Computed values

LaAu₂ (space group Imma, No. 74)
functional: PBE
electronic DOS in a window of about ±0.4 eV centered on the Fermi energy: 0.729 states/eV per atom

HfMoC (space group P31m)
functional: PBEsol
electronic DOS in a window of about ±0.4 eV centered on the Fermi energy: 0.521 states/eV per atom

WGeSi (space group Fmm2, No. 42), neutral vacant Ge site (next to 2 Ge, 3 Si and 5 W), periodic cell with 27 atoms
functional: AM05
electronic DOS in a window of about ±0.4 eV centered on the Fermi energy: 0.356 states/eV per atom

Si₂CGe (space group R3m, No. 160)
functional: PBEsol+D3
electronic DOS in a window of about ±0.4 eV centered on the Fermi energy: 0.206 states/eV per atom

HfTi₇Si₈ (space group Pm, No. 6), neutral vacant Ti site (site 2 of 7), periodic cell with 32 atoms
functional: PBE
electronic DOS in a window of about ±0.4 eV centered on the Fermi energy: 0.477 states/eV per atom

SrAg₂ (space group Imma, No. 74)
functional: PBE
electronic DOS in a window of about ±0.4 eV centered on the Fermi energy: 0.388 states/eV per atom

Nb₂CN (space group R3̄m, No. 166)
functional: LDA
electronic DOS in a window of about ±0.4 eV centered on the Fermi energy: 0.330 states/eV per atom

W₂Si₃Ge (space group Amm2, No. 38), neutral vacant Ge site, periodic cell with 36 atoms
functional: LAK
electronic DOS in a window of about ±0.4 eV centered on the Fermi energy: 0.285 states/eV per atom

Cr3Si-type Nb₃Pt
functional: MS2
electronic DOS in a window of about ±0.4 eV centered on the Fermi energy: 1.094 states/eV per atom

MnCo3Si4 (space group R3)
functional: revPBE
electronic DOS in a window of about ±0.4 eV centered on the Fermi energy: 0.621 states/eV per atom
spin polarization near the Fermi level: -27.23 %
maximum spin magnetic moment on a single atom: 0.636 μ_B

Sn₃Si₄ (space group R3m, No. 160), Al-on-Si substitution (site 1 of 8), 4.17% Al-doped
functional: PBEsol
electronic DOS in a window of about ±0.4 eV centered on the Fermi energy: 0.182 states/eV per atom

Si₃C₂Ge (space group P3m1, No. 156), neutral vacant Ge site, periodic cell with 24 atoms
functional: GFN1-xTB (tight binding)
electronic DOS in a window of about ±0.4 eV centered on the Fermi energy: 0.269 states/eV per atom

hexagonal PtSn, Ag-on-Pt substitution, 25% Ag-doped
functional: r2SCAN
electronic DOS in a window of about ±0.4 eV centered on the Fermi energy: 0.401 states/eV per atom

Hf3Nb5N8 (space group Pmm2), neutral Nb vacancy (site 3 of 4), 32-atom cell
functional: PBEsol
electronic DOS in a window of about ±0.4 eV centered on the Fermi energy: 0.295 states/eV per atom

Ge7C (space group P-3m1)
functional: WC
electronic DOS in a window of about ±0.4 eV centered on the Fermi energy: 0.120 states/eV per atom

NbW₃Se₈ (space group Pm, No. 6)
functional: r2SCAN
electronic DOS in a window of about ±0.4 eV centered on the Fermi energy: 0.340 states/eV per atom

NbWSe₃Te (space group P3m1, No. 156)
functional: rVV10
remark: doubtful
electronic DOS in a window of about ±0.4 eV centered on the Fermi energy: 0.472 states/eV per atom

Si₄Ge₃C (space group P4̄3m, No. 215)
functional: PBE
electronic DOS in a window of about ±0.4 eV centered on the Fermi energy: 0.101 states/eV per atom

HfZrAs₄ (space group Pmn2₁, No. 31)
functional: RPBE
electronic DOS in a window of about ±0.4 eV centered on the Fermi energy: 0.162 states/eV per atom

epsilon-Fe2N-type W₂C, B-on-C substitution (site 1 of 2), on 1 of 9 sublattice sites
functional: PBE
electronic DOS in a window of about ±0.4 eV centered on the Fermi energy: 0.537 states/eV per atom

IrMoO₅ (space group Amm2, No. 38), neutral vacant Ir site, (001) biaxial strain ε = +1.2% (indexed on the ordered crystal's axes), 28 atoms per cell
functional: PBEsol
electronic DOS in a window of about ±0.4 eV centered on the Fermi energy: 0.275 states/eV per atom

Hf2TaNbN4 (space group P-6m2)
functional: r2SCAN
electronic DOS in a window of about ±0.4 eV centered on the Fermi energy: 0.342 states/eV per atom

In₂Al₄N₅P (space group P3m1, No. 156), neutral vacant Al site (site 4 of 4), periodic cell with 36 atoms
functional: LDA
electronic DOS in a window of about ±0.4 eV centered on the Fermi energy: 0.066 states/eV per atom

YPtCu4 (space group F-43m), neutral Y vacancy, 24-atom cell
functional: PBE+rVV10L
electronic DOS in a window of about ±0.4 eV centered on the Fermi energy: 0.417 states/eV per atom